Simulation summary

compound & case & functional & remark & result \\
\hline
anatase-phase TiO2/HfO2 superlattice with (100) interfaces & 3 and 1 cation planes in turn, stress-free, space group P21/m, the ideal anatase cell's axes, single domain at 0 K and fixed strain & r2SCAN+rVV10 with PBEsol's Born charges and ε∞ & this method missed its lab check & Tr(ε_static)/3 58.9; out-of-plane static dielectric constant 84.9; a-axis static dielectric constant 84.8; zero-frequency dielectric constant for E ∥ b 67.8; static dielectric tensor component ε_cc 24.2 \\
perovskite BaTiO3 with 6 Pb for Ba in 8 formula units & one quasi-random cell, stress-free, space group P4mm, pseudocubic axes a ≤ b ≤ c, single domain at 0 K and fixed strain & DFT (LDA) & the same calculation in r2SCAN+rVV10 missed its lab check; the cell is polar, so this may be a frozen ferroelectric's response & Tr(ε_static)/3 188; a-axis static dielectric constant 263; zero-frequency dielectric constant for E ∥ b 263; static dielectric tensor component ε_cc 36.7 \\
cation-codoped polar orthorhombic HfO2 containing Si (3.12% of cation sites) and Ce (3.12% of cation sites) & unstressed, disorder represented by a single Hf30SiCeO64 quasirandom cell & DFT (r2SCAN) & - & orientationally averaged static dielectric constant, clamped cell 23.6; static dielectric constant along the long a axis at fixed strain 20.2; low-frequency dielectric constant along [010], clamped cell 26.6; low-frequency dielectric constant along [001], the polar axis, at constant strain 24.2 \\